compound  symmetry  case  functional  valence band maximum below the vacuum level [eV]
(010) ordered In$_{0.6}$Ga$_{0.4}$As$_{0.8}$Sb$_{0.2}$ surface  Cm  4.2 Å thick  LDA  5.24